Computed values

r2SCAN + Landauer transport gives the Σ5 (310)[001] symmetric tilt grain boundary in fluorite CoSi2 with Ru at the Co site (solute coverage of 1.12 nm⁻²) (remark: this method missed its lab check on pure metals' clean boundaries; a lower structure may exist; may not be converged) a change in specific resistance relative to the clean grain boundary of -0.010 fΩ m², a Sharvin-corrected specific resistance of 2.35 fΩ m², a mean electron reflectance of 65.1 % and a Landauer G/A of 0.2776 ×10¹⁵ S/m².
r2SCAN on HSE06 geometries predicts that a Cu-on-B substitution in zinc-blende BN (charge -1, spin 1/2, about Cs symmetry, nucleus: N with 3 B at 1.49 to 1.51 Å and 1 Cu at 1.81 Å, 1.81 Å from the atom with the most spin, mean of 2 alike) (remark: in a test radical the isotropic part was over 25% off the all-electron value) has a ¹⁴N isotropic hyperfine coupling constant of 7.28 MHz and an axial part b of the ¹⁴N hyperfine interaction (A∥ = a_iso + 2b) of 5.60 MHz.
CCSD(T)//ωB97X-D3(BJ) gives the gas-phase ion-pair formation e⁻ + AlMe2(StBu) → AlMe2⁺ + StBu⁻ + e⁻ (remark: not checked against measurements) a thermochemical onset at 0 K of 8.12 eV.
r²SCAN gives a Zn atom (bonded to 4 O; 2.74 Å from the defect) at an O vacancy (charge +2; the missing O was bonded to 3 In and 1 Ga; nearest metals Ga at 2.3 Å, In at 2.6 Å, In at 2.6 Å, In at 2.6 Å and Zn at 2.7 Å) in amorphous In-Ga-Zn-O (In:Ga:Zn = 4:1:1) (remark: not checked against measurements; a learned potential made the glass; without the cell's charged background, about 0.2 eV higher per unit of positive charge; with the core hole its sign may differ) an initial-state contribution to the Zn 1s binding energy shift from the average over Zn atoms in the defect-free film of 0.28 eV and an initial-state chemical shift of the Zn 1s XPS binding energy from the same atom's defect-free value of -0.13 eV.
r2SCAN with HSE06 band edges gives Nb on Si's site in HfSiO4 (space group I41/amd) (remark: less sure for a partly filled d or f shell; an unsure finite-size correction; the host's gap may be too narrow; this method missed its lab check) a (-1/-4) thermodynamic transition level above the valence band edge of 6.44 eV and a (-1/-4) thermodynamic transition level below the conduction band edge of 0.81 eV.
r²SCAN gives a Ga atom (bonded to 4 O; 3.96 Å from the defect) at an O vacancy (charge 0; the missing O was bonded to 2 Ga and 1 Zn; nearest metals Ga at 1.5 Å, Ga at 1.6 Å, Zn at 2.7 Å, Ga at 3.0 Å and Ga at 3.5 Å) in amorphous In-Ga-Zn-O (In:Ga:Zn = 1:4:1) (remark: not checked against measurements; a learned potential made the glass; with the core hole its sign may differ) an initial-state contribution to the Ga 1s binding energy shift from the average over Ga atoms in the defect-free film of 0.32 eV and an initial-state chemical shift of the Ga 1s XPS binding energy from the same atom's defect-free value of 0.13 eV.
r²SCAN predicts that zinc-doped SiGe (F-43m) with a dopant concentration of 3.7×10²⁰ atoms/cm³ (1.56% of the germanium replaced) (ordered-alloy model without spin-orbit coupling, periodic arrangement of neutral dopant atoms, undoped bulk r2SCAN cell dimensions) (remark: the same calculation in HSE06 missed its lab check) has a calculated Δ(E_C − E_V) of the pristine host with the same density p of jellium-compensated holes of 0.016 eV, an optical effective mass of the undoped host with the same number of holes in a jellium background of 0.318 m_0 and an unscreened Drude plasma frequency of the pure host with equivalent jellium-compensated hole doping of 1.78 eV.
LC-ωPBE-D3(BJ)/SMD//B3LYP-D4 predicts that the aqueous cleavage of the Si-O bond of Si(GeH3)3-OH (a cluster model of SiGe) by HF with H3O⁺ (3 further explicit waters, etchant at 1 mol/L, its parts already together, associative path) (remark: this method missed its lab check; the change with temperature is unreliable; rough, as its top isn't a saddle) has a log10 of the pseudo-first-order Eyring rate constant per bond in s⁻¹ at 80 °C and 1 mol/L preassociated etchant of 4.9.
transition-state theory on PBEsol with r2SCAN+rVV10's prefactor predicts that an individual Sb atom on the (100) surface of Rh (remark: the same calculation in r2SCAN+rVV10 missed its lab check on barriers; the prefactor is assumed, and may be tenfold off) has an adatom-surface atom exchange rate per path at 25 °C of 1.1e-17 s⁻¹, an adatom-surface atom exchange rate per path at 100 °C of 8.8e-12 s⁻¹, an adatom-surface atom exchange rate per path at 250 °C of 4.8e-05 s⁻¹ and an adatom-surface atom exchange rate per path at 400 °C of 0.26 s⁻¹.
PBEsol gives the band of the O-H stretch of hydrogen-bonded OH bonded to Si (the higher in wavenumber of 2 such; one mode per cell) at the reacting site before the step Zr-O-H* + HfCl4 → Zr-O-HfCl3* + HCl (earlier: ZrCl4 binds at O-H and loses Cl as HCl, then H2O replaces the grafted group's Cl with OH, releasing HCl (three times)) on α-cristobalite SiO2(101) with 4.9 single silanols per nm² (1.6 nm² cell) (remark: not checked against measurements) an IR intensity per cell with the field normal to the surface of 400 km/mol.
r2SCAN+rVV10 predicts that the reaction La-O + NH3 → La-NH2 + H-O of one molecule with one La-O bond in amorphous La2O3 network (at one 3.6 Å bond picked for a low transition state and for a low product, with the attacked La bonded to 6 O, and the leaving O to 4 La at angles of 75°, 89°, 133° and 148° to the bond, in the product) (remark: a learned potential made the glass; other bonds change too; the molecule falls apart with no barrier; the attacked bond doesn't fully break) has a distance between the attacked La and the leaving O of 3.40 Å, a La–N distance (attacked atom to the molecule's N) of 2.60 Å, a N–H distance (N from the molecule, H the transferred atom) of 1.81 Å and a d(O_leaving–H_transferred) of 0.99 Å.
r2SCAN+rVV10 predicts that the band of the Zn-C stretch of CH2 bonded to C and Zn (mixed with the Ga-O stretch of O bonded to Ga, In and Zn; one mode per cell) at the reacting site before the step O-H* + O-ZnEt* → (O)2Zn* + C2H6 (earlier: ZnEt2 binds at O-H and loses Et as C2H6) on amorphous InGaZnO4 slab bearing 6.9 OH per square nanometer of surface (slab model with a cell area of 1.2 nm²) (remark: such values missed their lab check in r2SCAN+rVV10; one small patch, and a learned potential made the glass) has a harmonic wavenumber of 547 1/cm.
r2SCAN on r2SCAN+rVV10 geometries gives a Ti atom (bonded to 4 O, and to N of the surface) of intact adsorbed Ti(OiPr)4 on bare cubic TaN(100), distorted (coverage 0.65 per nm²) (remark: the thin slab distorts; the surface is metastable, as it has a lower form) a ground-state Bader charge of Ti of 1.78 e, a Ti Bader charge (core-hole state, incl. hole charge) of 1.44 e and an increase in the adsorbate's Bader electron population with the core hole (an overestimate of the charge transfer) of 1.24.
rev-vdW-DF2 predicts that the elementary step MoO2I* + * → MoOI* + O* on Mo(111) has a Mo-O bond length in the transition state (breaking bond) of 3.48 Å, a ν_imag of the transition state (magnitude, slab frozen) of 46 1/cm, a net Bader charge of the adsorbate at the transition state of -1.89 e and a zero-point energy correction to the forward activation energy of -0.02 eV.
optB88-vdW on rev-vdW-DF2 geometries predicts that an ordered monolayer of the alkyne C8H6 (R-C≡CH → RCC* + ½ H2, R = phenyl) on clean Co(0001) single-crystal surface (grafting density 3.17 molecules/nm², 1 per simulation cell) (remark: not checked against measurements) has an energy change per molecule on reaction of the gas with the uncoated surface (negative if energy is released) of -2.36 eV.
r2SCAN+rVV10 predicts that perovskite-type CaTiO3 in which 1 Ca are replaced by Bi and 1 Ca by K, per 8 formula units (lowest-energy configuration found, zero stress, Pmm2, pseudocubic axes a ≤ b ≤ c) (remark: not checked against measurements; the perovskite cell's tilts and polarity may come from its cation order; functionals give different space groups; includes local shifts around the defects) has a mean Ti polar displacement along the a axis of 0.000 Å, an average polar displacement of Ti along b of 0.000 Å and an average polar shift of Ti in the c direction of 0.187 Å.
HSE06 gives Y on Hf's site next to Zr on Hf's site in HfO2 (space group Pca21) (charge +1, spin 1, about C1 symmetry, nucleus: Zr with 7 O at 2.03 to 2.26 Å, part of the defect, 4.37 Å from the atom with the most spin) (remark: the isotropic part is numerically unsure by about 3 MHz; the electron may be partly the host's own; the isotropic part lacks core polarization) an a_iso(⁹¹Zr) of -0.06 MHz.
r2SCAN on HSE06 geometries predicts that a Co-on-Mg substitution in MgO (charge -1, spin 1, about Oh symmetry, nucleus: Co with 6 O at 2.21 Å, part of the defect and with the most spin) (remark: not checked against measurements) has a ⁵⁹Co NQCC of 0.00 MHz.
r2SCAN+rVV10 with HSE06 band edges predicts that Bi on S's site in 1T-HfS2 (space group P-3m1) (in the growth that favours it most, with chemical potentials relative to the elements of 0 eV for Bi and -1.85 eV for S) (remark: not converged with the cell's size; an unsure finite-size correction; not checked against measurements) has a charge-state +5 formation energy (E_F at the VB maximum) of -1.66 eV.
PBE0-D3(BJ)//ωB97X-D3(BJ) predicts that the gas-phase oxidative addition Pt(CH2CHCH2)2 + N2H4 → Pt(CH2CHCH2)2(NH2)2 (remark: the same calculation in ωB97M-V missed its lab check on transition metals' reaction enthalpies; a species has a lower, rearranged form) has an enthalpy change from reactants to products at 298 K of 30.1 kJ mol⁻¹.
HSE06-D3(BJ)//r2SCAN+rVV10 with a CCSD(T) cluster correction predicts that the reaction N-SiH2(NEt2)* + N2H4 → N-SiH2(NHNH2)* + HNEt2 (co-reactant's ligand exchange; following N-H* + SiH2(NEt2)2 → N-SiH2(NEt2)* + HNEt2; the grafted Si is bonded to one NH of the surface) on β-Si3N4(0001) terminated with 6.0 NH2 and 6.0 NH groups per nm² (computational cell spanning 1.50 nm^2) (remark: r2SCAN+rVV10 missed its lab check on barriers) has an energy barrier relative to the adsorbed reactants of 1.62 eV, a barrier height measured from the separated reactants of 1.18 eV, a reverse energy barrier from the product state before desorption of 1.47 eV and an overall energy barrier including desorption (largest rise from any state to a subsequent one) of 1.62 eV.
PBEsol on HSE06 geometries gives a Zr-on-Ga substitution in GaP (charge -1, spin 1, about Td symmetry, nucleus: P with 4 Ga at 2.35 to 2.36 Å, 9.74 Å from the atom with the most spin, mean of 12 alike) (remark: a mean over unlike nuclei or directions) a local spin population from Voronoi analysis of 0.003 electrons.
ωB97M-V/C-PCM//B3LYP-D4 predicts that the combined attack of H3PO4(aq) and H3O⁺(aq) that cleaves the Si–N bond in silicon nitride modeled as the cluster Si(NH2)2(OH)-NH2 (reactants plus 3 explicit H2O, preformed etchant complex conc. 1 M, associative mechanism) (remark: this method missed its lab check; no saddle was found, so a constrained structure stands in for it) has a Gibbs free energy change at 25 °C from the separated reactants to transition state 1 (Si-O bond-forming step) of -21.1 kJ mol⁻¹.
optB88-vdW//rev-vdW-DF2 predicts that the reaction SiBr2Cl2* → SiBrCl2* + Br* on Si-terminated ZrSi2(021) (axes c < a < b) (remark: the same calculation in rev-vdW-DF2 missed its lab check; DFT didn't follow the whole path) has an intrinsic activation energy of the surface step, from the adsorbed reactant of 0.22 eV and an energy of the activated complex relative to the reactant in the gas phase of -0.34 eV.
r²SCAN predicts that Cu substituting for Ni at the coincidence interface of NiAl(110) with N-terminated wurtzite AlN(000-1) (substituting for Ni 2.8 Å from the interface plane, one solute atom per 0.93 nm², matched at 8:11 surface cells, rotated by 12.4°, AlN strained by 3.7% and -2.7%) (remark: not checked against measurements; an idealized interface, with no sites tried inside the AlN) has a segregation energy relative to a substitutional site in bulk NiAl (negative = favorable segregation) of -0.52 eV.
r2SCAN+rVV10 predicts that the reaction Si2H6 → SiH3* + SiH3* (dissociative adsorption) on bare Ta(110) facet (1.23 nm² simulation cell) (remark: not checked against measurements) has a reaction energy ΔE, separated reactants → product, at the most favorable site found of -4.49 eV.
RPBE//r2SCAN+rVV10 predicts that the etch step *OH + *OH → *O + H2O(g) (H2O forming from OH and a neighbouring OH; once the site has reacted with 2 HCl) on bare (1-102) surface of α-Al2O3 (lateral cell size: 1.22 nm²) (remark: not checked against measurements; other bonds change too; the initial surface may have a lower form) has a reaction energy (to the separated products, at the best site found) of 2.10 eV.
HISS predicts that an ordinary Si-Si bond in the interfacial region of SiO2 on relaxed Si0.5Ge0.5(001) (0.7 Å into the Si0.5Ge0.5 from interface 2, total charge 0, reaction: Si-Si + H2 → Si-H + H-Si) (remark: one path at one site in one model; not checked against measurements) has a forward energy barrier of 2.26 eV, a reverse activation energy of 1.34 eV and a reaction energy, ΔE of 0.93 eV.
ωB97M-V/SMD//B3LYP-D4 with no outer waters predicts that the aqueous [VOF2(OH)2]²⁻ ion (distorted trigonal bipyramidal, doublet) has an intrinsic atomic orbital partial charge on vanadium of 1.46 e, an average IAO charge per F ligand of -0.72 e, a net charge on the oxo O atom from IAO population analysis of -0.79 e, an average IAO charge per hydroxide ligand of -0.62 e, an IAO charge on the most positive H of 0.367 e and a spin population on V of 1.06.
ωB97M-V/SMD//B3LYP-D4 gives the reaction in which H2O2 in water oxidizes the germanium–silicon bond of the SiGe model cluster Ge(SiH3)(OH)F-SiH3 (extra explicit H2O: 3, etchant: 1 mol/L, reaction type: multistep oxidation) (remark: this method missed its lab check; no saddle was found, so a constrained structure stands in for it) a G_rel of the 1st TS (Si–O formation with 2-fold H transfer, 25 °C, separated reactants as reference) of 73.9 kJ mol⁻¹.
PW6B95-D3(BJ)//ωB97X-D3(BJ) gives the reactant complex of the gas-phase abstraction Sc(Me-amd)Cp2 + OH → Sc(CH3NC(CH3)NCH2)Cp2 + H2O (doublet; Me-amd: N,N'-dimethylacetamidinate) (remark: not checked against measurements) an enthalpy relative to the separated reactants at 298 K of -132.6 kJ mol⁻¹.
transition-state theory on rev-vdW-DF2//r2SCAN+rVV10 predicts that the etch step (*Si)SiI3 → *SiI + SiI2(g) (SiI2 leaving; once the site has reacted with 2 HI) on Si(100)(2×1) with two H atoms per dimer (one on each Si) (lateral cell size: 1.18 nm²) (remark: r2SCAN+rVV10 missed its lab check on barriers; the products lie above the transition state) has a barrier-crossing rate constant at 25 °C, expressed as log10(k/s⁻¹) of -3.8, a barrier-crossing rate constant at 250 °C, expressed as log10(k/s⁻¹) of 3.5 and a barrier-crossing rate constant at 600 °C, expressed as log10(k/s⁻¹) of 7.4.